First-principles data

formula & space group & system & functional & remark & result \\
\hline
bare (111) surface of cubic bixbyite In$_{2}$O$_{3}$ & - & surface O atom (bonded to O and 2 In; 1.2 Å below the adsorbate-free surface's top heavy atom) beside reacted F2 (split into 2 × F (on In)), coverage 0.56 per nm² & HSE06 ΔSCF on r2SCAN+rVV10 geometries & its lab check passed, but had no case like this; other products may be lower; less sure, as electrons probably drifted into a level that the hole pulls down & O 1s core-level binding energy (CLBE, from the surface's pre-adsorption vacuum level, aligned to one measured peak) 537.48 eV; O 1s relative binding energy (substrate line set to zero) 2.58 eV \\
S replacing Ti at the N-terminated wurtzite AlN(000$\bar{1}$)/C54 TiSi$_{2}$(001) coincidence interface & - & substituting for Ti 2.5 Å from the interface plane, one solute atom per 0.79 nm², matched at 4:9 surface cells, rotated by 0.1°, AlN strained by 2.5% and 1.9%, with a the shortest axis and c the longest & DFT-r2SCAN & not checked against measurements; an idealized interface, with no sites tried inside the AlN; the solute relaxes over 1 Å off that site & segregation energy relative to a substitutional site in bulk TiSi$_{2}$ (negative = favorable segregation) -2.24 eV \\
In-Zn-O in the amorphous phase (In:Zn at. ratio 1:3) & - & O atom (bonded to 2 In and 2 Zn; 3.24 Å from the defect) at an O vacancy holding one H (charge +1; as H on metal; the missing O was bonded to 3 In and 1 Zn; nearest metals In at 2.0 Å, In at 2.3 Å, Zn at 2.6 Å, In at 2.7 Å and In at 3.6 Å) & LAK on r2SCAN geometries & such values missed their lab check; a learned potential made the glass & ¹⁷O quadrupolar coupling constant C_Q -2.02 MHz \\
the gas-phase reaction IrH(PF3)4 → IrH(PF3)3 + PF3 & - & - & a collision-limit estimate on ωB97M(2)//PBE0-D3(BJ) & not checked against measurements & log10 of the upper limit to the high-pressure-limit rate constant (s⁻¹) at 200 °C 0.8 \\
α-Ga$_{2}$O$_{3}$ (R-3c) with Mo/(Mo+Ga) = 6.25% (2.6×10²¹ cm⁻³) & - & periodic array of neutral dopants, at the undoped r2SCAN lattice, no spin-orbit coupling & DFT-r2SCAN & not checked against measurements & relative conduction band velocity at E$_{F}$ assuming one electron per dopant (doped over undoped, with the dopant-array band-folding correction) 0.86; conduction-band unfolding weight at the nominal Fermi energy for one electron per impurity 79 %; contribution of molybdenum orbitals to the conduction band at the hypothetical Fermi surface for one electron per dopant 12 %; CB weight on replaced host atom (undoped, at E$_{F}$ for n = N$_{dopant}$) 3.2 % \\
short-circuited TiN(111)/Hf$_{0.5}$Zr$_{0.5}$O$_{2}$(001)/TiN(111) capacitor with a polar Pca2_1 film and Ti-terminated electrodes & - & 8 cation planes thick, ordered alloy, rock-salt TiN strained to fit the film, abrupt single-domain model, polarization counted from cubic fluorite, with 1/2 H added for each outermost cation at its top interface, polarized away from the top interface, at the interface that the polarization points away from & r2SCAN+rVV10 & not checked against measurements; the film became distorted at an interface & H(film)–Ti(electrode) contacts per unit interface area 11.4 per nm²; d$_{min}$(H_film–Ti_electrode) 2.01 Å; average H–Ti contact length (H in the film, Ti in the electrode) 2.07 Å; O(film)–Ti(electrode) contacts per unit interface area 22.7 per nm²; d$_{min}$(O_film–Ti_electrode) 2.03 Å; average O–Ti contact length (O in the film, Ti in the electrode) 2.16 Å \\
lone B ad-atom directly on GaN(10$\bar{1}$0), with no layer in between & - & - & r2SCAN+rVV10 & the adatom is metastable, as it's lower once it enters or rearranges the surface & shortest distance to an N atom at the most stable adsorption site 1.33 Å; vertical distance above the outermost atom of the clean surface, at the minimum-energy site 0.87 Å; Bader charge at the preferred adsorption site 0.92 e; absolute Hirshfeld spin moment of the adatom at its most stable site 0.06 μB \\
TiCl$_{4}$* → TiCl$_{3}$* + Cl* on Si/Ti-terminated Ti$_{5}$Si$_{3}$(0001) & - & - & harmonic transition-state theory on optB88-vdW//rev-vdW-DF2 & the same calculation in rev-vdW-DF2 missed its lab check on barriers; the program warned about an electronic state; it probably has a faster way to split & log10(k$_{1}$/s⁻¹), forward step, T = 200 °C 11.5; log10(k$_{1}$/s⁻¹), forward step, T = 300 °C 11.6; log10(k$_{1}$/s⁻¹), forward step, T = 400 °C 11.8; log10 of the backward rate constant in site⁻¹ s⁻¹ at 300 °C and unit coverages -7.3; base-10 logarithm of the reactive sticking coefficient at 300 °C 0.0 \\
MoC & P$\bar{6}$m2 & F$_{i}$ diffusion, on the way F takes a site of C and pushes that atom out & DFT-r2SCAN & not checked against measurements & migration barrier for 3D diffusion without ZPE correction 2.69 eV; E$_{m}$ (3D diffusion, with ZPE) 2.65 eV \\
substitutional Nb on the Ti site in amorphous Ti$_{42}$Si$_{8}$N$_{50}$ & - & mean over sites & RPBE on r2SCAN geometries & not checked against measurements; a learned potential made the glass; other atoms move most in some hops; sites were chosen for an easy hop of the host's atom & ΔE$_{a}$ vs Ti self-diffusion, vacancy hop (barrier difference − binding) 0.22 eV \\
gas-phase ligand exchange GeH4 + Al(N(CH3)2)3 → GeH3N(CH3)2 + AlH(N(CH3)2)2 & - & - & ωB97X-D3(BJ) & - & entropy of reaction at 298 K and 1 bar 43.9 J/(mol K); ΔZPVE from reactants to products 0.3 kJ/mol \\
gaseous CF3CH=CHCF3 & - & name: (E)-1,1,1,4,4,4-hexafluoro-2-butene & G0W0@ωB97X-D3(BJ)//ωB97X-D3(BJ) & - & binding energy of occupied level 7 counted down from the HOMO, degenerate levels counted once 16.3 eV; binding energy of occupied level 8 counted down from the HOMO, degenerate levels counted once 17.3 eV; binding energy of occupied level 9 counted down from the HOMO, degenerate levels counted once 19.3 eV; binding energy of occupied level 10 counted down from the HOMO, degenerate levels counted once 19.6 eV \\
initially clean α-MoO$_{3}$(010) surface after adsorption of 7.0 HF molecules per nm² & - & 1.29 nm² cell & r2SCAN+rVV10 & a rebuilt layer, which a real surface needn't reach; the slab may be too thin & ⟨q$_{Bader}$⟩ after modification, surface Mo coordinated by 1 added F 2.83 e; mean Mo–O back-bond length before modification, for back bonds that stay intact, surface Mo bonded to 1 of the added F 1.956 Å; final mean length of surviving Mo–O back bonds at surface Mo coordinated by 1 added F 1.945 Å \\
reaction Al(Me-amd)(CH3)2* → Al(Me-amd)(CH3)* + CH3* on Al/Cu-terminated θ-CuAl2(101) & - & Me-amd: N,N'-dimethylacetamidinate & r2SCAN+rVV10//rev-vdW-DF2 & the same calculation in rev-vdW-DF2 missed its lab check & activation energy from the adsorbed reactant 0.14 eV; transition-state energy relative to the gas-phase reactant -1.47 eV \\
SiHMe3 adsorbed on fluorinated rutile TiO2(110), with 5.2 terminal F and 5.2 bridging F per nm² & - & coverage 0.87 per nm², reacted: split into SiC2H6F2 (with F2 from the surface, unbound) and CH4 (unbound), 1 Si-H and 1 Si-C bonds opened and 1 C-H bond formed & rev-vdW-DF2//r2SCAN+rVV10 & not checked against measurements; electrons probably enter the slab's conduction band, so it's sensitive to the cell and method; depends on the slab's thickness; the surface is metastable, as it has a lower form; other products may be lower & reactive adsorption energy from the gas (negative if exothermic) -3.25 eV \\
8-formula-unit SrTiO$_{3}$ perovskite supercell with 4 Ba substituted for Sr & - & one quasi-random cell, (111) film clamped to the lattice of SrRuO3, space group Cc, pseudocubic axes a ≤ b ≤ c & PBEsol on r2SCAN+rVV10 geometries & this method missed its lab check; for one orientation of the dopants & electronic contribution to the permittivity along a 6.23; ε$_{∞}$ along b 6.23; high-frequency relative permittivity parallel to the c axis 6.23 \\
step SiFCH$_{3}$* → CH$_{3}$* + SiF* on the tetragonal polymorph of MoSi$_{2}$, (110) facet, Mo/Si-terminated & - & - & optB88-vdW//rev-vdW-DF2 & the same calculation in rev-vdW-DF2 missed its lab check & activation energy from the adsorbed reactant 0.74 eV \\
In-Ga-O in the amorphous phase (In:Ga at. ratio 3:1) & - & In atom (bonded to 5 O; 3.56 Å from the defect) at an O vacancy holding two H (charge +2; as one H on metal and a hydroxyl; the missing O was bonded to 3 In and 1 Ga; nearest metals In at 2.1 Å, Ga at 2.2 Å, In at 2.2 Å, In at 2.5 Å and In at 3.4 Å) & DFT-r2SCAN & not checked against measurements; a learned potential made the glass; without the cell's charged background, about 0.2 eV higher per unit of positive charge; with the core hole its sign may differ & initial-state In 1s core-level binding energy shift relative to the In average in the defect-free film 0.20 eV; In 1s BE shift (initial state only, same atom, defective minus pristine) 0.03 eV \\
otherwise passivated Si(001)-(2×1):H surface & - & reaction GeH3SiH3(g) → GeH3* + SiH3* (dissociative adsorption) at the two atoms of one dimer (bare Si and bare Si), 2.36 nm² cell & transition-state theory on rev-vdW-DF2//r2SCAN+rVV10 & r2SCAN+rVV10 missed its lab check on barriers; a lower path may exist & log10 of the number of barrier crossings per second per free site from the gas at 1 Torr and 400 °C -0.6; log10 of the number of barrier crossings per second per free site from the gas at 1 Torr and 600 °C 0.0; log10 of the number of barrier crossings per second per free site from the gas at 1 Torr and 800 °C 0.4; log10 of the number of barrier crossings per second per free site from the gas at 1 Torr and 1000 °C 0.7; log10 of the first-order rate constant in s⁻¹ for barrier crossing from the adsorbed state at 400 °C 6.6; log10 of the first-order rate constant in s⁻¹ for barrier crossing from the adsorbed state at 600 °C 7.9 \\
decomposition of Al(CH$_{3}$)$_{2}$Cl* to Al(CH$_{3}$)$_{2}$* + Cl* over Al/Co-terminated CoAl(110) in the presence of coadsorbed PF$_{3}$ (3.3 nm⁻²) & - & 0.91 nm² cell & optB88-vdW//rev-vdW-DF2 & the same calculation in rev-vdW-DF2 missed its lab check on clean surfaces' barriers; an adsorbate has partly split; the saddle is mainly another motion than the bond's breaking & activation energy from the adsorbed reactant 0.07 eV \\
a-Si$_{3}$N$_{4}$ with 4.3 NH$_{2}$/nm² and 4.3 NH/nm² & - & C atom (in a molecule with no bond to the surface; bonded to 2 O and C) of intact adsorbed acetic acid, coverage 0.86 per nm² & HSE06 ΔSCF on r2SCAN+rVV10 geometries & its lab check passed, but had no case like this; one small patch, and a learned potential made the glass; the surface is metastable, as it has a lower form; less sure, as electrons probably drifted into a level that the hole pulls down & C 1s core-level binding energy (CLBE, from the surface's pre-adsorption vacuum level, aligned to one measured peak) 293.19 eV \\
C-type Y$_{2}$O$_{3}$ & - & vacancy–H complex (Va$_{O}$–H$_{i}$), charge -1, C1 symmetry & HSE06 at r2SCAN's lattice & - & average H–Y bond length over 4 bonds to the defect H 2.301 Å \\
the gas-phase dissociation MoO2(NH2)(iPr-amd)⁺ → MoO2(NH2) + iPr-amd⁺ (rearranged) & - & iPr-amd: N,N'-diisopropylacetamidinato & ωB97M-V//ωB97X-D3(BJ) & not checked against measurements & reaction energy for dissociation at 0 K 1.57 eV \\
pyridine adsorbed on bare tetragonal SrTiO3(001), SrO-ended & - & coverage 0.83 per nm², intact & HSE06-D3//r2SCAN+rVV10 & the real surface's reconstruction is left out & E$_{ad}$ (negative values indicate attraction to the surface) -0.88 eV \\
a-In–Ga–Zn–O with cation ratio In:Ga:Zn = 2:3:1 & - & Ga atom (bonded to 5 O at 1.86 to 2.06 Å), defect-free, quenched sample 7 & DFT-r2SCAN & such values missed their lab check; a learned potential made the glass & C_Q(⁷¹Ga) -10.0 MHz; asymmetry η$_{Q}$ of the quadrupole coupling tensor 0.13 \\
a single Fe adatom on Hf(0001) & - & - & transition-state theory on RPBE with PBEsol's prefactor & the same calculation in r2SCAN+rVV10 missed its lab check on barriers; the adatom is metastable, as it's lower once it enters or rearranges the surface; functionals disagree on its spin; the slab's magnetism may be an artefact & Γ$_{hop}$ per path in the easiest direction at 25 °C 2.4e+10 s⁻¹; Γ$_{hop}$ per path in the easiest direction at 100 °C 7.6e+10 s⁻¹; Γ$_{hop}$ per path in the easiest direction at 250 °C 2.8e+11 s⁻¹ \\
beta-Ga$_{2}$O$_{3}$ & C2/m & oxygen divacancy (Va$_{O}$–Va$_{O}$), charge +1, spin 1/2, on the O site with 3 Ga at a mean 1.91 Å and the O site with 3 Ga at a mean 1.87 Å, about C1 symmetry, nucleus: Ga with 3 O at 1.87 to 1.91 Å and 1 Ga at 2.56 Å, 2.56 Å from the atom with the most spin & DD-PBE0 on HSE06 geometries & this charge is never the stable one & e²qQ/h for ⁶⁹Ga 28.6 MHz; site spin magnetisation (Voronoi-cell integration) 0.134 electrons \\
α-In$_{2}$Se$_{3}$-type AlGaTe$_{3}$ monolayer ordered Te-Al-Te-Ga-Te upward & - & the polar form is the one with its fourfold metal below, in a form with sixfold metals and the middle anion centred (AbCaB), on the polar form's lattice & DFT-PBEsol & not checked against measurements; rough, as the gap is nearly or fully closed; the gap closes away from the polar form, so it's sensitive to the k-mesh; the polar form is unstable & total energy referenced to the polar state 8.76 meV per 5-atom cell \\
gaseous thd & - & name: the neutral radical of the 2,2,6,6-tetramethyl-3,5-heptanedionato ligand & G0W0@ωB97X-D3(BJ)//ωB97X-D3(BJ) & not checked against measurements & binding energy of occupied level 25 counted down from the HOMO, degenerate levels counted once 20.9 eV; binding energy of occupied level 26 counted down from the HOMO, degenerate levels counted once 22.4 eV; binding energy of occupied level 27 counted down from the HOMO, degenerate levels counted once 22.8 eV; binding energy of occupied level 28 counted down from the HOMO, degenerate levels counted once 23.8 eV; binding energy of occupied level 29 counted down from the HOMO, degenerate levels counted once 24.4 eV; binding energy of occupied level 30 counted down from the HOMO, degenerate levels counted once 26.0 eV \\
a-In–Ga–Zn–O with cation ratio In:Ga:Zn = 1:3:6 & - & O atom (neighbours Ga at 1.86 Å (which has 4 O), Ga at 1.88 Å (4 O), Zn at 1.90 Å (4 O)), defect-free, quenched sample 5 & HSE06 ΔSCF on r2SCAN geometries & not checked against measurements; a learned potential made the glass & O 1s core-level shift (CLS) from the mean O binding energy in the pristine film 0.69 eV \\
wurtzite AlN & P63mc & Ca on Al's site next to Ge on Al's site, charge -1, spin 1/2, about C1 symmetry, nucleus: Ge with 4 N at 1.88 to 2.01 Å, part of the defect and with the most spin & DD-PBE0 on HSE06 geometries & this charge is never the stable one; the isotropic part lacks core polarization & ⁷³Ge Fermi contact hyperfine interaction -479 MHz; ⁷³Ge dipolar hyperfine constant T (A∥ = a$_{iso}$ + 2T) -10.1 MHz \\
InAlP$_{2}$ & P$\bar{4}$m2 & Hf-for-In substitution & DFT-HSE06 & spin-orbit coupling matters here, and is left out; less sure for a partly filled d or f shell; this method missed its lab check & (+/0) charge transition level above the VBM 1.77 eV; (+/0) charge transition level below the CBM 0.50 eV \\